DFT results

Task: estimate the r2SCAN meta-GGA result for Rh3Pt4 (space group Immm).
Answer: absolute value of the spin moment μS at the Pt site (SOC included) 0.23 Bohr magnetons and total spin moment (SOC included) 2.24 μB per formula unit

Task: estimate the r2SCAN meta-GGA result for Mn2FeRh3 (space group P4/mmm).
Answer: L* (CIELAB colour) 81, CIELAB red-green coordinate a* -2, CIELAB b* 2 and CIE 1976 a,b chroma 3

Q: What does r2SCAN+U give for Cu6CoF12 (space group P-1)?
A: The Drude plasma frequency is 0.70 eV, the root-mean-square Fermi velocity is 0.77 ×10⁵ m/s, the resistivity–mean free path product (ρλ) is 81.5 ×10⁻¹⁶ Ω m², the min. plasma freq. is 0.50 eV, the largest principal plasma frequency is 0.85 eV and the resistivity scaling figure of merit ρλ for the best axis is 57.1 ×10⁻¹⁶ Ω m².

Q: What does HSE06 hybrid DFT give for CaTi4O8 (space group C2/m)?
A: The calculated band-gap energy is 1.15 eV.

Task: estimate the r2SCAN meta-GGA result for BaPtCu2 (space group R3m).
Answer: barium 5p occupation number per atom 6.0, centre of gravity of the occupied Ba 5p states with respect to the Fermi energy -13.94 eV, platinum 5d occupation number per atom 9.4, centre of gravity of the occupied Pt 5d states with respect to the Fermi energy -3.12 eV, copper 3d occupation number per atom 9.8 and centre of gravity of the occupied Cu 3d states with respect to the Fermi energy -2.77 eV

Task: estimate the r2SCAN+rVV10 result for Tl3CdBr6 (space group P21/c).
Answer: Drude plasma frequency 1.38 eV, root-mean-square Fermi velocity 2.52 ×10⁵ m/s, resistivity–mean free path product (ρλ) 67.5 ×10⁻¹⁶ Ω m², min. plasma freq. 0.93 eV, largest principal plasma frequency 1.68 eV and resistivity scaling figure of merit ρλ for the best axis 44.2 ×10⁻¹⁶ Ω m²

Q: What does HSE06 hybrid DFT give for Tl5IF4 (space group C2/m)?
A: The calculated smallest direct band-gap energy Eg,dir is 2.55 eV, the calculated band-gap energy (incl. SOC) is 2.16 eV and the calculated min. direct gap (incl. SOC) is 2.30 eV.

Task: estimate the HSE06 hybrid DFT result for BaGaAlO4 (space group C2).
Answer: calculated smallest direct band-gap energy Eg,dir 5.36 eV and calculated band-gap energy (incl. SOC) 5.36 eV